Calculated properties

| Crystal | Symmetry | Method | ε_s |
|---|---|---|---|
| BaGe₂O₅ | #64 | r2SCAN | 13.5 |
| Cu₂SiTe₃ | #9 | r2SCAN+rVV10 | 15.6 |
| CdAl₂O₄ | #148 | r2SCAN0 | 6.2 |
| PaSbO₅ | #15 | HSE06 | 14.5 |
| Th₃AsN₃ | #148 | r2SCAN | 22.5 |
| La2SnO5 | Pnma | r2SCANh | 19.8 |
| Ba₂SbCl | #166 | HSEsol | 16.2 |
| Tb₂Sn₂O₇ | #227 | r2SCAN | 18.2 |
| YPtF₇ | #4 | r2SCAN0 | 5.7 |
| Li₇TaO₆ | #146 | r2SCANh | 12.1 |
| NaAgGa₂O₄ | #164 | r2SCANh | 10.0 |
| CdZnSi₂P₄ | #82 | r2SCAN | 11.8 |